DFT results

With DFT (r2SCAN), we obtain for a Zn atom (bonded to 3 O; to 4 O without the defect; 1.73 Å from the defect) at an O vacancy (charge 0; the missing O was bonded to 1 In, 1 Ga and 2 Zn; nearest metals Ga at 1.5 Å, Zn at 1.7 Å, In at 2.3 Å, Zn at 2.6 Å and Zn at 3.3 Å) in amorphous InGaZnO4 (remark: such values missed their lab check; a learned potential made the glass) a C_Q(⁶⁷Zn) of 11.6 MHz and a quadrupolar asymmetry of 0.70.